Computed values

| formula | space group | system | method | density of states within about 0.2 eV of the Fermi level [states/eV per atom] |
|---|---|---|---|---|
| Sc6Ga2N | Fm-3m | (111) surface, 5.0 Å film | DFT (PBEsol) | 1.315 |